Computed values

Q: What does r²SCAN give for Fe$_{2}$CoB$_{2}$ in P4/mbm, tetragonal (remark: doubtful; without LO-TO splitting)?
A: The highest Γ-point phonon frequency is 744 cm⁻¹.

Q: What does PET-MAD-S 1.6 (machine-learned potential) give for FrLiMgTe2 in I-4m2 (remark: without LO-TO splitting)?
A: The highest Γ-point phonon frequency is 308 cm⁻¹.

Q: What does PBEsol give for Pd7Cu4In in P-1 (remark: without LO-TO splitting)?
A: The highest Γ-point phonon frequency is 244 cm⁻¹.

Task: estimate the PBEsol result for LaAu$_{3}$Ge in Cm, monoclinic (remark: without LO-TO splitting).
Answer: highest Γ-point phonon frequency 220 cm⁻¹

Q: What does PET-OMAD-S+D3(BJ) (machine-learned potential) give for Sn2SSe3 in P2/m (remark: doubtful: it relaxed to a cell whose proportions differ from the given one's by over 8%; without LO-TO splitting)?
A: The highest Γ-point phonon frequency is 292 cm⁻¹.

Q: What does PET-OMAD-S (machine-learned potential) give for NbV$_{2}$Mo in P4/mmm, tetragonal (remark: without LO-TO splitting)?
A: The highest Γ-point phonon frequency is 284 cm⁻¹.

Q: What does PBEsol give for CoPt$_{2}$Ni$_{3}$ in P$\bar{3}$m1, trigonal (remark: without LO-TO splitting)?
A: The highest Γ-point phonon frequency is 287 cm⁻¹.

Task: estimate the SevenNet-0 (machine-learned potential) result for Ag$_{2}$H$_{2}$F$_{5}$ in Immm, orthorhombic (remark: without LO-TO splitting).
Answer: highest Γ-point phonon frequency 1649 cm⁻¹

Task: estimate the PBEsol result for YNi$_{4}$GaAl$_{2}$ in R$\bar{3}$m, rhombohedral (remark: without LO-TO splitting).
Answer: highest Γ-point phonon frequency 351 cm⁻¹

Task: estimate the SevenNet-0+D3(BJ) (machine-learned potential) result for Ga2Al2NP3 in R3m (remark: without LO-TO splitting).
Answer: highest Γ-point phonon frequency 664 cm⁻¹

Q: What does SevenNet-l3i5 (machine-learned potential) give for MnIr2Al3 in P4/mmm (remark: without LO-TO splitting)?
A: The highest Γ-point phonon frequency is 393 cm⁻¹.

Task: estimate the SevenNet-l3i5 (machine-learned potential) result for BaZn$_{2}$Al in R$\bar{3}$m, rhombohedral (remark: without LO-TO splitting).
Answer: highest Γ-point phonon frequency 209 cm⁻¹

Q: What does MACE-MPA-0 (machine-learned potential) give for ordered Sn$_{0.4}$Ge$_{0.6}$Se$_{0.4}$Te$_{0.6}$ in R3m, rhombohedral (remark: without LO-TO splitting)?
A: The highest Γ-point phonon frequency is 172 cm⁻¹.

Task: estimate the PBEsol result for ScInO in R$\bar{3}$m, rhombohedral (remark: without LO-TO splitting).
Answer: highest Γ-point phonon frequency 504 cm⁻¹

Task: estimate the MACE-MPA-0 (machine-learned potential) result for IrAl2 in Cmcm (remark: without LO-TO splitting).
Answer: highest Γ-point phonon frequency 429 cm⁻¹

Q: What does PET-OMAD-S (machine-learned potential) give for ordered Sr$_{0.5}$Ca$_{0.5}$ZnSn in P3m1, trigonal (remark: without LO-TO splitting)?
A: The highest Γ-point phonon frequency is 190 cm⁻¹.